DFT results

Q: What does PET-OMAD-S (machine-learned potential) give for ordered In0.5Ga0.5Se (I4/mcm) (fixed InGaTe2 cell)?
A: The lowest optical phonon at the zone centre (negative if imaginary) is -40.25 cm⁻¹.